Calculated properties

monoclinic TiHfSc<sub>4</sub>O<sub>10</sub> (#8), neutral missing scandium atom (v<sub>Sc</sub>) (site 3 of 4), 48-atom cell / WC / total magnetic moment per cell 3 μB / maximum site-projected spin moment 0.665 μB